Q: What does rev-vdW-DF2 give for Rh_Al in CoAl(110) (Al/Co-terminated, site depth 4.1 Å) (remark: this method missed its lab check on pure metals)?
A: The substitution energy of Rh for Al relative to bulk Rh and bulk Al is 2.17 eV.